Relaxed structures from a DFT study of these cases:
- a Si dangling bond (backed by three O) with added O near the interface of SiO2 on Si0.75Ge0.25(110) strained to Si
- a Si dangling bond (backed by three O) near the interface of SiO2 on Si0.75Ge0.25(110) strained to Si

They can include metastable forms and reference structures, such as a clean host or a free molecule. Learned potentials proposed many of the starting structures, and made any amorphous part.

A periodic cell (Ge24H5O74Si128, charge -1), relaxed in r2SCAN:
231
Lattice="10.8886 0 0 0 11.5491 0 -0.1192 0.8476 31.2664" pbc="T T T"
Si 1.506 4.088 0.541
Si 1.499 0.325 0.62
Si 7.933 2.157 0.639
Si 7.961 6.09 0.625
Si 1.452 7.898 0.62
Si 2.851 6.031 0.679
Si 2.721 9.878 0.688
Si 2.905 2.201 0.776
Si 6.689 4.137 0.83
Si 6.703 8.045 0.816
Si 8.074 9.946 0.762
Si 6.626 0.216 0.852
Si 0.013 4.118 2.449
Si 0.001 0.299 2.501
Si 9.492 2.199 2.46
Si 9.492 6.027 2.457
Ge 0.018 7.951 2.555
Si 9.532 9.92 2.594
Si 4.022 6.057 2.712
Si 3.982 9.906 2.682
Si 5.342 0.249 2.781
Si 4.049 2.188 2.79
Ge 5.403 4.132 2.802
Ge 5.396 8.002 2.78
Si 1.235 0.27 4.536
Si 8.155 2.194 4.463
Si 1.282 4.162 4.482
Si 8.2 6.046 4.487
Si 6.782 0.287 4.612
Ge 2.61 2.201 4.64
Si 2.665 6.05 4.602
Si 1.294 7.945 4.6
Ge 2.642 9.902 4.627
Ge 8.185 9.903 4.584
Si 6.853 4.133 4.653
Si 6.821 7.948 4.66
Si 10.849 0.246 6.503
Ge 9.463 2.171 6.475
Ge -0.023 4.152 6.488
Si 4.078 6.044 6.502
Si 9.494 6.09 6.459
Si 10.86 7.981 6.543
Si 5.456 0.257 6.554
Ge 4.072 2.208 6.585
Si 5.468 4.145 6.551
Si 5.433 7.973 6.562
Si 4.078 9.899 6.555
Si 9.508 9.891 6.568
Ge 8.122 6.063 8.418
Ge 1.342 0.268 8.466
Si 6.788 0.266 8.484
Si 2.701 2.221 8.528
Si 8.124 2.191 8.464
Si 1.332 4.108 8.474
Si 6.772 4.103 8.489
Ge 2.716 6.051 8.47
Si 1.335 7.997 8.471
Si 6.746 8.007 8.518
Si 2.737 9.875 8.495
Si 8.145 9.899 8.49
Si 9.488 2.188 10.39
Si -0.012 4.087 10.405
Si 4.075 6.086 10.427
Ge 9.541 6.063 10.394
Si 0.017 8.02 10.428
Si 9.512 9.901 10.409
Si -0.034 11.82 10.435
Ge 5.405 11.816 10.441
Si 4.01 2.203 10.463
Ge 5.417 4.126 10.457
Si 5.43 7.988 10.475
Si 4.034 9.864 10.466
Si 8.135 2.193 12.32
Si 1.318 4.103 12.349
Si 2.679 2.189 12.394
Si 6.783 4.096 12.412
Ge 2.678 6.066 12.351
Ge 8.137 6.055 12.383
Si 1.307 8.021 12.406
Si 6.745 7.994 12.434
Si 2.708 9.901 12.417
Ge 8.165 9.9 12.385
Si 1.343 11.806 12.358
Si 6.776 11.835 12.397
Si 4.058 2.174 14.303
Ge 9.521 2.218 14.253
Si 5.429 4.074 14.333
Si 0.01 4.153 14.296
Ge 4.102 6.069 14.33
Si 9.531 6.065 14.308
Si 5.42 11.826 14.318
Si -0.025 7.982 14.357
Si 5.431 8.035 14.398
Si 4.032 9.92 14.39
Si 9.487 9.867 14.377
Ge 0.02 11.783 14.351
Si 1.458 4.101 16.154
Ge 8.081 6.054 16.199
Si 6.755 11.828 16.25
Si 2.782 2.171 16.262
Ge 8.203 2.193 16.273
Si 6.74 4.092 16.274
Si 2.73 6.037 16.262
Si 8.084 9.912 16.267
Si 1.36 11.851 16.339
Ge 1.307 7.975 16.37
Si 6.696 8.021 16.396
Si 2.718 9.923 16.384
Si 0.192 4.196 18.075
Si 9.519 5.941 18.057
Si 4.115 2.18 18.217
Si 9.669 2.327 18.185
Si 5.441 4.112 18.249
Si 4.033 5.997 18.203
Si 9.418 9.978 18.178
Si 5.46 11.8 18.213
Si 10.664 7.975 18.259
Si -0.023 11.814 18.27
Si 5.298 7.943 18.383
Si 4.013 9.973 18.392
H 3.184 2.164 19.386
O 8.619 2.76 19.378
O 8.59 5.509 19.351
O 1.054 4.334 19.487
O 3.08 6.017 19.542
O 6.463 11.754 19.512
O 6.384 4.112 19.606
O 8.549 10.133 19.569
O 0.869 11.58 19.632
O 6.096 7.656 19.809
O 3.135 10.273 19.763
Si 7.964 4.134 19.951
Si 1.917 5.341 20.434
Si 0.275 7.92 20.545
Si 7.44 10.892 20.475
Si 1.784 10.646 20.599
O 1 6.537 21.014
O 1.087 9.245 20.999
H 9.839 7.961 21.189
Si 6.126 8.198 21.339
O 6.644 9.726 21.257
O 8.299 4.138 21.498
O 8.086 11.938 21.509
O 2.547 4.521 21.652
O 4.652 8.221 22.019
O 1.979 11.453 21.965
O 7.029 7.227 22.284
O 3.098 2.104 22.552
O 4.983 3.958 22.574
Si 3.388 3.684 22.732
Si 7.7 0.813 23.044
O 6.614 1.999 23.036
Si 8.746 4.592 22.968
O 9.202 6.154 23.037
Si 2.11 0.983 23.17
O 9.986 3.697 23.453
Si 8.114 7.272 23.514
O 0.726 1.677 23.638
Si 6.1 3.398 23.639
Si 4.477 8.338 23.635
O 8.451 8.846 23.72
O 7.037 11.073 23.682
O 9.056 1.245 23.779
O 7.391 4.361 23.831
O 3.252 9.307 23.997
Si 10.223 2.266 24.188
O 2.933 4.052 24.248
O 4.097 6.862 24.214
O 5.864 8.871 24.273
Si 7.254 9.711 24.478
O 2.734 11.803 24.471
H 0.408 9.267 24.933
O 0.849 10.116 24.866
Si 2.452 10.297 25.005
O 5.343 3.357 25.063
O 7.806 6.808 25.057
Si 3.881 3.813 25.557
Si 3.58 6.708 25.749
O 10.155 2.527 25.791
O 1.978 6.999 25.834
O 7.593 9.957 26.016
O 10.275 7.155 26.121
O 6.417 0.848 26.264
O 9.091 4.872 26.334
O 3.928 5.24 26.327
Si 8.804 6.461 26.285
O 3.232 2.692 26.499
O 2.941 10.052 26.531
O 4.359 7.826 26.589
Si 0.792 7.061 26.926
Si 6.698 11.051 26.939
Si 9.484 3.427 26.955
Si 4.117 9.255 27.322
O 5.415 10.125 27.379
O 8.14 7.026 27.642
O 8.169 2.81 27.657
O 1.399 1.318 27.803
Si 2.673 2.293 27.94
O 0.903 5.798 27.907
O 0.967 8.348 27.874
O 10.521 3.597 28.196
O 7.474 11.05 28.411
O 9.893 12.09 28.55
O 2.208 3.647 28.72
O 9.654 9.494 28.699
O 3.755 1.504 28.849
Si 0.824 4.478 28.811
O 3.779 8.797 28.861
Si 7.482 3.349 29.003
O 7.426 4.954 28.981
Si 7.435 6.551 29.002
Si 0.319 9.222 29.048
Si 8.9 10.898 29.043
Si 0.554 12.15 28.967
O 5.952 2.881 29.134
O 5.92 7.119 29.105
O 1.108 10.635 29.159
Si 4.748 7.959 29.847
Si 4.816 2.071 29.915
O 8.336 2.901 30.332
O 8.326 7.012 30.297
O 0.682 1.363 30.4
O 0.564 4.868 30.368
O 0.446 8.526 30.511
O 3.805 6.934 30.689
O 8.859 10.957 30.674
O 5.507 0.905 30.801
H 3.558 10.75 30.826
O 4.007 3.05 30.932
O 5.484 8.991 30.86
H 5.583 5.023 30.993

A periodic cell (Ge24H5O74Si128, charge -1), relaxed in r2SCAN:
231
Lattice="10.8886 0 0 0 11.5491 0 -0.1192 0.8476 31.2664" pbc="T T T"
Si 1.466 4.053 0.545
Si 1.522 0.312 0.615
Si 7.935 2.119 0.644
Si 7.953 6.068 0.632
Si 1.441 7.882 0.581
Si 2.806 5.987 0.705
Si 2.724 9.853 0.681
Si 8.019 9.931 0.727
Si 2.905 2.199 0.781
Si 6.697 4.104 0.829
Si 6.671 8.008 0.812
Si 6.592 0.207 0.871
Si -0.001 0.275 2.484
Si 9.484 2.169 2.465
Si -0.01 4.092 2.455
Si 9.484 6.011 2.459
Ge 0.014 7.933 2.531
Si 9.519 9.898 2.543
Si 3.997 6.041 2.725
Si 3.967 9.888 2.685
Si 5.315 0.239 2.794
Si 4.038 2.185 2.796
Ge 5.396 4.123 2.796
Ge 5.378 7.984 2.783
Si 1.223 0.252 4.529
Si 8.142 2.177 4.463
Si 1.266 4.147 4.485
Si 8.192 6.034 4.488
Si 6.771 0.27 4.61
Ge 2.593 2.188 4.641
Si 2.65 6.034 4.616
Si 1.279 7.931 4.591
Ge 2.629 9.885 4.63
Ge 8.18 9.888 4.555
Si 6.844 4.121 4.65
Si 6.812 7.935 4.657
Si 10.839 0.235 6.499
Ge 9.452 2.159 6.475
Si 5.46 4.134 6.55
Ge 10.854 4.141 6.491
Si 4.07 6.034 6.508
Si 9.483 6.08 6.461
Si 10.851 7.971 6.537
Si 5.448 0.244 6.553
Ge 4.064 2.196 6.583
Si 5.427 7.963 6.563
Si 4.069 9.886 6.556
Si 9.497 9.88 6.55
Ge 8.114 6.055 8.421
Ge 1.334 0.261 8.465
Si 6.781 0.258 8.482
Si 2.694 2.214 8.528
Si 8.117 2.182 8.466
Si 1.325 4.101 8.475
Si 6.764 4.094 8.49
Ge 2.71 6.045 8.474
Si 1.327 7.989 8.467
Si 6.74 8.001 8.519
Si 2.729 9.867 8.497
Si 8.139 9.892 8.479
Si 9.483 2.184 10.391
Si -0.016 4.084 10.408
Si 4.071 6.083 10.429
Ge 9.535 6.059 10.397
Si 0.012 8.015 10.427
Si 9.508 9.897 10.4
Si -0.038 11.817 10.438
Ge 5.4 11.812 10.438
Si 4.005 2.199 10.464
Ge 5.412 4.121 10.461
Si 5.425 7.986 10.478
Si 4.027 9.86 10.467
Si 8.133 2.193 12.322
Si 2.678 2.19 12.398
Si 1.316 4.104 12.352
Si 6.779 4.094 12.419
Ge 2.678 6.065 12.354
Ge 8.131 6.054 12.388
Si 1.305 8.019 12.405
Si 6.741 7.996 12.438
Si 2.705 9.9 12.421
Ge 8.163 9.9 12.378
Si 1.341 11.807 12.365
Si 6.773 11.835 12.391
Si 4.057 2.177 14.309
Ge 9.519 2.223 14.256
Si 5.432 4.076 14.348
Si 0.009 4.159 14.301
Ge 4.107 6.072 14.33
Si 9.527 6.069 14.311
Si 5.419 11.828 14.31
Si -0.025 7.983 14.357
Si 5.432 8.041 14.406
Si 4.029 9.924 14.395
Si 9.491 9.87 14.368
Ge 0.018 11.79 14.361
Si 1.459 4.112 16.16
Ge 8.088 6.066 16.211
Si 6.76 11.83 16.234
Si 2.779 2.18 16.27
Ge 8.207 2.198 16.278
Si 6.748 4.101 16.292
Si 2.742 6.043 16.263
Si 8.094 9.915 16.257
Ge 1.311 7.976 16.369
Si 6.698 8.034 16.407
Si 2.704 9.933 16.385
Si 1.347 11.86 16.363
Si 0.201 4.202 18.087
Si 9.533 5.955 18.069
Si 4.123 2.203 18.217
Si 9.671 2.336 18.196
Si 4.052 6.019 18.203
Si 9.421 9.964 18.177
Si 5.445 11.81 18.179
Si 5.46 4.133 18.277
Si 10.693 7.979 18.276
Si -0.035 11.816 18.307
Si 5.293 7.981 18.397
Si 3.99 9.998 18.392
H 3.195 2.168 19.387
O 8.613 2.79 19.369
O 8.593 5.539 19.359
O 1.071 4.338 19.497
O 3.078 6.047 19.525
O 8.498 10.064 19.534
O 6.456 11.75 19.463
O 6.397 4.14 19.641
O 0.844 11.588 19.68
O 6.067 7.729 19.834
O 3.128 10.321 19.771
Si 7.984 4.162 19.972
Si 1.947 5.343 20.433
Si 7.432 10.893 20.432
Si 0.306 7.916 20.571
Si 1.785 10.662 20.633
O 1.032 6.53 21.039
O 1.114 9.247 21.033
H 9.867 7.958 21.204
O 6.619 9.797 21.287
Si 6.083 8.268 21.374
O 8.139 11.998 21.358
O 8.383 4.149 21.507
O 2.634 4.505 21.612
O 4.586 8.321 22.012
O 1.965 11.459 22.019
O 6.942 7.252 22.301
O 3.213 2.08 22.506
O 5.081 3.947 22.556
Si 3.483 3.668 22.684
Si 7.877 0.863 22.913
O 6.656 1.923 23.024
Si 8.816 4.667 22.969
O 9.139 6.247 23.024
Si 2.2 1.016 23.187
O 9.223 1.502 23.492
O 10.158 3.912 23.467
Si 8.025 7.337 23.549
Si 6.189 3.347 23.606
Si 4.46 8.407 23.639
O 0.874 1.807 23.682
O 7.573 11.091 23.675
O 7.497 4.268 23.84
O 8.374 8.862 23.787
Si 10.347 2.437 24.122
O 3.218 9.338 24.075
O 3.018 4.02 24.201
O 4.084 6.908 24.183
O 5.854 8.955 24.204
O 2.815 11.845 24.5
H 0.43 9.83 24.639
Si 7.189 9.861 24.648
O 5.413 3.268 25.037
O 7.713 6.735 25.054
Si 2.587 10.369 25.149
O 1.005 10.081 25.365
Si 3.956 3.79 25.512
O 10.134 2.566 25.735
Si 3.566 6.686 25.704
O 6.185 11.062 25.653
O 1.962 6.921 25.833
O 10.223 7.133 26.108
O 7.812 9.435 26.161
O 4 5.226 26.255
Si 8.739 6.473 26.273
O 9.034 4.876 26.357
O 3.306 2.69 26.484
O 4.332 7.789 26.579
O 3.243 10.19 26.634
Si 9.469 3.438 26.93
Si 0.746 7.067 26.888
Si 6.783 10.416 26.978
Si 4.163 9.133 27.447
O 8.161 2.764 27.629
O 8.091 7.002 27.659
O 1.428 1.338 27.765
O 0.943 8.361 27.83
O 5.61 9.7 27.837
Si 2.689 2.327 27.912
O 0.837 5.83 27.922
O 10.509 3.584 28.173
O 7.563 11.225 28.157
O 9.93 12.157 28.553
O 2.203 3.686 28.661
O 9.641 9.557 28.676
O 3.758 1.532 28.838
Si 0.799 4.49 28.788
O 3.664 8.605 28.917
Si 0.598 12.169 28.942
Si 7.508 3.303 29.005
O 7.493 4.902 29.014
Si 7.424 6.501 29.018
Si 0.309 9.242 29
Si 8.906 10.977 28.972
O 5.965 2.853 29.109
O 5.88 6.984 29.149
O 1.122 10.645 29.109
Si 4.811 2.089 29.919
Si 4.711 7.829 29.889
O 8.336 2.82 30.334
O 8.308 7.006 30.303
O 0.741 1.367 30.38
O 0.547 4.828 30.361
O 0.425 8.555 30.473
O 8.695 11.017 30.58
O 5.485 0.915 30.805
O 3.808 6.8 30.761
H 3.569 10.731 30.825
O 3.999 3.075 30.922
O 5.439 8.904 30.863
H 5.603 4.978 30.985

A periodic cell (Ge24H5O74Si128, charge +1), relaxed in r2SCAN:
231
Lattice="10.8886 0 0 0 11.5491 0 -0.1192 0.8476 31.2664" pbc="T T T"
Si 1.498 4.082 0.526
Si 1.494 0.321 0.601
Si 7.935 2.149 0.622
Si 7.96 6.084 0.615
Si 1.453 7.893 0.61
Si 2.854 6.017 0.673
Si 2.724 9.87 0.674
Si 6.616 0.214 0.839
Si 2.907 2.194 0.761
Si 6.683 4.133 0.816
Si 6.693 8.046 0.809
Si 8.075 9.941 0.759
Si 9.486 2.197 2.448
Si 0.013 4.109 2.439
Si 0.004 0.289 2.49
Si 9.487 6.026 2.452
Ge 0.018 7.942 2.547
Si 9.526 9.92 2.592
Si 4.019 6.054 2.707
Si 3.971 9.906 2.674
Si 5.341 0.237 2.776
Si 4.041 2.188 2.781
Ge 5.409 4.119 2.794
Ge 5.397 7.991 2.779
Si 8.155 2.183 4.45
Si 1.228 0.27 4.526
Si 1.275 4.162 4.471
Si 8.2 6.037 4.479
Si 6.774 0.287 4.608
Ge 2.611 2.189 4.638
Si 2.666 6.039 4.597
Si 1.286 7.944 4.593
Ge 2.644 9.888 4.627
Ge 8.186 9.893 4.583
Si 6.847 4.133 4.653
Si 6.813 7.949 4.663
Si 10.85 0.232 6.499
Ge 9.455 2.171 6.467
Ge -0.022 4.138 6.481
Si 5.465 4.136 6.549
Si 4.069 6.044 6.503
Si 9.487 6.09 6.455
Si 10.861 7.969 6.541
Si 5.454 0.247 6.554
Ge 4.065 2.208 6.585
Si 5.431 7.962 6.567
Si 4.07 9.899 6.559
Si 9.501 9.889 6.569
Ge 8.124 6.051 8.416
Ge 1.33 0.271 8.468
Si 6.78 0.267 8.486
Si 2.699 2.211 8.53
Si 8.126 2.179 8.463
Si 1.323 4.11 8.475
Si 6.765 4.103 8.488
Ge 2.713 6.042 8.472
Si 1.324 7.998 8.478
Si 6.74 8.008 8.524
Si 2.732 9.866 8.5
Si 8.145 9.889 8.494
Si 9.479 2.189 10.394
Si -0.015 4.077 10.408
Si 4.066 6.088 10.433
Ge 9.531 6.064 10.401
Si 0.013 8.011 10.437
Si 9.501 9.902 10.419
Si -0.037 11.811 10.443
Ge 5.404 11.806 10.447
Si 4.002 2.204 10.469
Ge 5.416 4.115 10.46
Si 5.427 7.979 10.481
Si 4.022 9.867 10.473
Si 8.13 2.187 12.326
Si 2.677 2.181 12.403
Si 1.311 4.104 12.354
Si 6.772 4.098 12.422
Ge 8.131 6.048 12.387
Ge 2.677 6.057 12.359
Si 1.3 8.021 12.416
Si 6.735 7.997 12.444
Si 2.704 9.893 12.43
Ge 8.158 9.894 12.396
Si 1.333 11.809 12.369
Si 6.764 11.839 12.408
Si 4.047 2.175 14.316
Ge 9.508 2.221 14.263
Si 0.004 4.148 14.301
Si 5.422 4.068 14.346
Ge 4.093 6.069 14.342
Si 9.52 6.067 14.315
Si 5.413 11.82 14.332
Si -0.029 7.977 14.366
Si 5.426 8.029 14.409
Si 4.023 9.92 14.403
Si 9.478 9.87 14.389
Ge 0.013 11.779 14.364
Si 1.447 4.103 16.162
Ge 8.072 6.051 16.202
Si 2.774 2.169 16.278
Ge 8.196 2.19 16.284
Si 6.728 4.094 16.288
Si 2.723 6.034 16.272
Si 8.077 9.907 16.276
Si 6.746 11.829 16.262
Ge 1.296 7.977 16.383
Si 6.687 8.021 16.407
Si 2.71 9.922 16.394
Si 1.348 11.853 16.352
Si 0.182 4.196 18.087
Si 9.509 5.946 18.063
Si 4.103 2.179 18.234
Si 9.657 2.329 18.199
Si 4.022 5.998 18.218
Si 9.409 9.974 18.192
Si 5.453 11.799 18.227
Si 5.43 4.111 18.269
Si 10.659 7.974 18.272
Si -0.034 11.812 18.287
Si 5.29 7.944 18.395
Si 4.002 9.974 18.404
O 8.57 5.513 19.343
H 3.167 2.155 19.397
O 8.6 2.764 19.379
O 1.045 4.34 19.491
O 3.063 6.024 19.547
O 6.46 11.754 19.517
O 6.372 4.116 19.622
O 8.529 10.116 19.572
O 0.862 11.582 19.64
O 6.093 7.667 19.814
O 3.122 10.27 19.768
Si 7.954 4.14 19.961
Si 1.906 5.343 20.446
Si 7.431 10.886 20.484
Si 0.266 7.922 20.565
Si 1.776 10.648 20.613
O 0.986 6.537 21.026
O 1.075 9.25 21.011
H 9.822 7.966 21.191
Si 6.111 8.203 21.348
O 6.628 9.733 21.275
O 8.312 4.152 21.499
O 8.094 11.928 21.51
O 2.539 4.515 21.654
O 4.631 8.226 22.014
O 1.98 11.46 21.971
O 7.012 7.233 22.293
O 3.115 2.104 22.561
O 4.982 3.978 22.567
Si 3.39 3.688 22.734
Si 7.71 0.834 23.033
O 6.629 2.024 23.014
Si 8.752 4.613 22.971
O 9.2 6.178 23.037
Si 2.115 0.991 23.175
O 9.992 3.721 23.459
Si 8.104 7.287 23.514
O 0.736 1.698 23.635
Si 6.105 3.418 23.622
Si 4.455 8.345 23.63
O 8.428 8.868 23.713
O 7.029 11.122 23.717
O 9.064 1.265 23.769
O 7.391 4.385 23.827
O 3.215 9.295 23.995
Si 10.232 2.284 24.181
O 4.107 6.865 24.215
O 2.939 4.058 24.251
O 5.834 8.909 24.263
Si 7.232 9.73 24.464
O 2.726 11.8 24.478
H 0.383 9.269 24.881
O 0.82 10.123 24.872
Si 2.424 10.293 25
O 5.35 3.341 25.05
O 7.801 6.829 25.059
Si 3.893 3.811 25.552
Si 3.587 6.7 25.745
O 10.157 2.532 25.787
O 1.984 6.98 25.83
O 7.563 9.966 26.012
O 10.276 7.158 26.116
O 9.082 4.878 26.332
O 3.951 5.237 26.326
Si 8.803 6.468 26.279
O 6.422 0.857 26.361
O 3.246 2.69 26.499
O 2.918 10.048 26.529
O 4.354 7.825 26.594
Si 9.482 3.434 26.944
Si 0.795 7.054 26.914
Si 6.694 11.004 26.982
Si 4.085 9.248 27.319
O 5.376 10.141 27.383
O 8.163 2.811 27.643
O 8.141 7.032 27.64
O 1.397 1.313 27.791
Si 2.669 2.291 27.93
O 0.897 5.798 27.907
O 0.978 8.342 27.863
O 10.509 3.594 28.195
O 7.471 11.009 28.438
O 9.887 12.075 28.542
O 2.2 3.639 28.72
O 9.66 9.475 28.712
O 3.747 1.499 28.847
Si 0.817 4.474 28.8
O 3.766 8.797 28.865
Si 7.482 3.352 28.99
O 7.427 4.955 28.992
Si 7.433 6.554 28.992
Si 0.331 9.21 29.037
Si 0.552 12.142 28.951
O 5.954 2.876 29.128
O 5.916 7.118 29.101
Si 8.913 10.879 29.051
O 1.109 10.63 29.16
Si 4.741 7.954 29.837
Si 4.814 2.067 29.902
O 8.336 2.897 30.321
O 8.317 7.023 30.295
O 0.674 1.354 30.39
O 0.556 4.859 30.364
O 0.462 8.508 30.501
O 3.804 6.927 30.687
O 8.869 10.957 30.683
O 5.503 0.898 30.791
H 3.569 10.754 30.82
O 4.016 3.047 30.931
O 5.474 8.982 30.859
H 5.572 5.012 30.986

A periodic cell (Ge24H5O74Si128, net moment 1 μB), relaxed in r2SCAN:
231
Lattice="10.8886 0 0 0 11.5491 0 -0.1192 0.8476 31.2664" pbc="T T T"
Si 1.504 4.099 0.533
Si 1.487 0.33 0.614
Si 7.928 2.164 0.636
Si 7.961 6.092 0.625
Si 1.45 7.905 0.635
Si 2.856 6.041 0.668
Si 2.717 9.885 0.692
Si 2.898 2.206 0.768
Si 6.68 4.144 0.828
Si 6.701 8.049 0.83
Si 8.07 9.947 0.779
Si 6.621 0.222 0.851
Si 0.014 4.123 2.447
Si -0.001 0.305 2.502
Si 9.487 2.208 2.457
Si 9.488 6.032 2.46
Ge 0.012 7.955 2.564
Si 9.53 9.929 2.603
Si 4.02 6.059 2.706
Si 3.976 9.912 2.685
Si 5.338 0.252 2.781
Si 4.039 2.192 2.786
Ge 5.401 4.13 2.803
Ge 5.391 8.002 2.788
Si 1.229 0.276 4.537
Si 8.153 2.196 4.461
Si 1.276 4.167 4.481
Si 8.196 6.047 4.488
Si 6.775 0.294 4.613
Ge 2.607 2.202 4.643
Si 2.663 6.05 4.598
Si 1.289 7.95 4.605
Ge 2.639 9.902 4.632
Ge 8.181 9.905 4.59
Si 6.847 4.137 4.657
Si 6.815 7.953 4.667
Si 10.845 0.245 6.506
Ge 9.456 2.176 6.476
Ge -0.026 4.15 6.489
Si 4.07 6.048 6.503
Si 9.487 6.093 6.462
Si 10.857 7.98 6.548
Si 5.452 0.258 6.558
Ge 4.066 2.213 6.589
Si 5.463 4.146 6.554
Si 5.428 7.972 6.569
Si 4.071 9.903 6.561
Si 9.501 9.894 6.573
Ge 8.119 6.061 8.422
Ge 1.333 0.272 8.47
Si 6.781 0.269 8.489
Si 2.696 2.22 8.532
Si 8.12 2.189 8.467
Si 1.324 4.112 8.478
Si 6.765 4.106 8.492
Ge 2.711 6.05 8.472
Si 1.326 8 8.478
Si 6.74 8.01 8.524
Si 2.731 9.874 8.501
Si 8.14 9.898 8.496
Si 9.48 2.19 10.395
Si -0.018 4.085 10.41
Si 4.067 6.088 10.431
Ge 9.533 6.065 10.402
Si 0.011 8.018 10.436
Si 9.503 9.903 10.416
Si -0.04 11.818 10.441
Ge 5.4 11.813 10.447
Si 4.003 2.205 10.469
Ge 5.412 4.123 10.461
Si 5.424 7.986 10.48
Si 4.025 9.866 10.472
Si 8.128 2.191 12.326
Si 2.674 2.186 12.4
Si 1.311 4.103 12.354
Si 6.774 4.096 12.419
Ge 2.673 6.063 12.357
Ge 8.13 6.052 12.39
Si 1.3 8.021 12.414
Si 6.736 7.995 12.439
Si 2.702 9.898 12.424
Ge 8.157 9.898 12.392
Si 1.335 11.807 12.364
Si 6.767 11.836 12.405
Si 4.049 2.172 14.311
Ge 9.511 2.217 14.259
Si 0.003 4.15 14.302
Si 5.42 4.071 14.34
Ge 4.093 6.067 14.337
Si 9.522 6.064 14.316
Si 5.412 11.823 14.328
Si -0.033 7.979 14.363
Si 5.423 8.031 14.402
Si 4.024 9.918 14.397
Si 9.479 9.866 14.384
Ge 0.011 11.78 14.357
Si 1.448 4.098 16.162
Ge 8.074 6.05 16.208
Si 2.773 2.167 16.271
Ge 8.196 2.19 16.279
Si 6.731 4.09 16.28
Si 2.72 6.033 16.269
Si 8.076 9.907 16.272
Si 1.349 11.847 16.345
Si 6.748 11.826 16.26
Ge 1.297 7.972 16.377
Si 6.688 8.018 16.397
Si 2.708 9.919 16.388
Si 0.184 4.192 18.085
Si 9.511 5.937 18.069
Si 4.105 2.175 18.225
Si 9.66 2.323 18.193
Si 4.024 5.992 18.21
Si 9.407 9.97 18.186
Si 5.45 11.794 18.222
Si 5.431 4.107 18.254
Si 10.658 7.971 18.268
Si -0.035 11.808 18.275
Si 5.29 7.939 18.38
Si 4.003 9.968 18.394
H 3.175 2.159 19.394
O 8.608 2.752 19.384
O 8.585 5.501 19.363
O 1.046 4.333 19.496
O 6.446 11.742 19.527
O 6.374 4.108 19.61
O 3.075 6.01 19.551
O 8.531 10.118 19.574
O 0.86 11.576 19.634
O 6.102 7.656 19.799
O 3.125 10.264 19.765
Si 7.953 4.126 19.957
Si 1.911 5.338 20.442
Si 7.425 10.875 20.482
Si 0.271 7.919 20.554
Si 1.776 10.644 20.601
O 0.997 6.538 21.024
O 1.077 9.247 21.011
H 9.832 7.96 21.193
Si 6.118 8.182 21.332
O 6.634 9.714 21.28
O 8.278 4.124 21.506
O 8.076 11.915 21.521
O 2.537 4.514 21.661
O 4.638 8.196 22.001
O 1.978 11.46 21.962
O 7.016 7.208 22.28
O 3.106 2.103 22.577
O 4.978 3.968 22.584
Si 3.383 3.688 22.743
Si 7.7 0.816 23.045
O 6.615 2.004 23.043
Si 8.74 4.587 22.968
O 9.201 6.148 23.028
Si 2.106 0.981 23.171
O 9.981 3.695 23.455
Si 8.112 7.264 23.497
O 0.727 1.681 23.645
Si 6.097 3.405 23.64
Si 4.461 8.324 23.614
O 8.439 8.848 23.681
O 7.02 11.102 23.73
O 9.058 1.241 23.778
O 7.387 4.367 23.843
O 3.232 9.288 23.977
Si 10.221 2.266 24.189
O 4.105 6.854 24.217
O 5.847 8.876 24.245
O 2.933 4.061 24.261
Si 7.243 9.694 24.442
O 2.716 11.782 24.471
O 0.813 10.088 24.818
H 0.38 9.233 24.851
Si 2.413 10.269 24.976
O 5.338 3.33 25.067
O 7.819 6.827 25.051
Si 3.883 3.814 25.564
O 10.145 2.526 25.793
Si 3.595 6.707 25.754
O 1.995 6.998 25.844
O 7.583 9.911 25.993
O 10.286 7.166 26.121
O 6.625 0.873 26.322
O 9.096 4.881 26.334
O 3.952 5.242 26.334
Si 8.813 6.471 26.281
O 3.233 2.693 26.511
O 2.879 10.017 26.51
O 4.375 7.837 26.587
Si 0.801 7.056 26.927
Si 6.751 10.987 26.945
Si 9.479 3.434 26.953
O 5.343 10.239 27.234
Si 4.096 9.276 27.284
O 8.145 7.034 27.639
O 8.156 2.824 27.652
O 1.385 1.314 27.805
Si 2.659 2.29 27.945
O 0.901 5.781 27.893
O 0.985 8.327 27.895
O 10.507 3.591 28.202
O 7.462 10.958 28.424
O 9.871 12.065 28.547
O 2.195 3.638 28.733
O 9.66 9.464 28.71
O 3.748 1.498 28.849
Si 0.813 4.474 28.812
O 3.83 8.868 28.844
Si 7.471 3.364 29
O 7.403 4.966 28.979
Si 7.435 6.564 28.997
Si 0.537 12.142 28.965
O 5.944 2.874 29.119
O 5.925 7.15 29.096
Si 0.329 9.207 29.058
Si 8.905 10.861 29.059
O 1.1 10.631 29.158
Si 4.757 7.992 29.838
Si 4.81 2.072 29.913
O 8.325 2.914 30.327
O 8.323 7.018 30.297
O 0.656 1.353 30.399
O 0.554 4.876 30.366
O 0.45 8.524 30.525
O 3.787 6.975 30.66
O 8.848 10.943 30.682
O 5.51 0.906 30.794
H 3.554 10.756 30.829
O 4.006 3.051 30.931
O 5.491 9.006 30.867
H 5.572 5.033 30.994
